Computed values

HSE06 on r2SCAN+rVV10 geometries gives an m-HfO2 (010) slab in vacuum (P21/c, 6 cation layers) (O → NH substitution, 2 per 26 Å² on each side) (remark: not checked against measurements; sensitive to the arrangement of H) a magnitude of the vacuum potential step across the slab of 0.00 eV and an ionisation energy change ΔIE from the bare film (bulk band-edge reference, two-face average) of -2.58 eV. LDA on r2SCAN+rVV10 geometries gives an isolated slab with 8 metal-atom layers built from bulk P42/nmc Hf0.5Zr0.5O2 in the (100) orientation (indices based on a 3.6 × 3.6 × 5.2 Å unit cell, layered Hf/Zr ordering, 3 adsorbed H2O per face, 37 Å² surface cell) (remark: not checked against measurements; it may have no barrier to the lower form; some molecules are loosely bound and turn easily; sensitive to the arrangement of H; only metastable) a magnitude of the vacuum potential step across the slab of 0.01 eV. LDA on r2SCAN+rVV10 geometries predicts that a vacuum-separated ZrO2 (010) slab containing 2 cation planes and constructed from the non-centrosymmetric orthorhombic structure (space group Pca2_1) (bulk P along [001], H2O surface density of 2 per 27 Å² on each of the two faces) (remark: not checked against measurements; sensitive to the arrangement of H) has a magnitude of the vacuum potential step across the slab of 0.00 eV.